YB6 (space group No. 221) ((110)-plane biaxial strain: +2%) was studied in hybrid DFT (HSE06), where its DOS within ~0.2 eV of EF equals 0.108 states/eV per atom.
Within DFT (LDA), LaMnAl6 (space group No. 123) (with the lattice vectors of SrMnAl6) is found to have a DOS within ~0.2 eV of EF of 0.621 states/eV per atom, a spin polarization ratio near the Fermi energy of -35.42 %, a highest spin moment of any atom of 2.050 μB, a MAE (positive for easy axis) of -0.010 meV/atom, a MAE density (easy axis if positive) of -0.088 MJ/m³ and a mL (most magnetic element) of 0.049 μB.
Sc5PtAu4 (space group No. 123) was studied in DFT (r2SCAN), where its DOS within ~0.2 eV of EF equals 0.634 states/eV per atom.
Within r2SCAN+D3(BJ), YRu2Cd3 (space group No. 191) is found to have a DOS within ~0.2 eV of EF of 0.946 states/eV per atom.
MgZrPd2 (space group Cmmm) (+4.5% biaxial strain in the (100) plane) was studied in DFT (r2SCAN), where its DOS within ~0.2 eV of EF equals 0.702 states/eV per atom, its strain energy Es equals 26.21 meV/atom and its half-trace of the in-plane stress tensor (compression negative) equals 5.144 GPa.
Within DFT-PBEsol, SrCaCo4C4 (space group I422) (on the lattice of SrCaCo4N4) is found to have a DOS within ~0.2 eV of EF of 0.514 states/eV per atom.
Ti3Mo2Al (space group P4/mmm) was studied in hybrid DFT (HSE06), where its DOS within ~0.2 eV of EF equals 0.677 states/eV per atom.
Within r2SCAN+rVV10, L12 Fe3Pt (+4.5% uniaxial deformation along [110]) (remark: doubtful: the cells may differ in a second way, such as a distortion that only some of them made, so their differences needn't come from the stated change) is found to have a DOS within ~0.2 eV of EF of 0.599 states/eV per atom.
MgLa2CoC (space group No. 123) (at 8 GPa) was studied in DFT-PBEsol, where its DOS within ~0.2 eV of EF equals 0.696 states/eV per atom.
Within hybrid DFT (HSE06), W3Si2 (space group P4/mbm) (+2% biaxial strain in the (001) plane) is found to have a DOS within ~0.2 eV of EF of 0.376 states/eV per atom, a strain energy Es of 12.19 meV/atom and a half-trace of the in-plane stress tensor (compression negative) of 6.621 GPa.
TaNb9 (space group No. 123) ((001)-plane biaxial strain: -1%) was studied in DFT (LDA) (remark: doubtful: the k-mesh, or the interpolation on it, may be too coarse), where its DOS within ~0.2 eV of EF equals 1.539 states/eV per atom.
Y2Ni4AlSi3 (space group No. 115) ((001)-plane biaxial strain: +1.6%) was studied in hybrid DFT (HSE06) (remark: doubtful), where its DOS within ~0.2 eV of EF equals 0.388 states/eV per atom.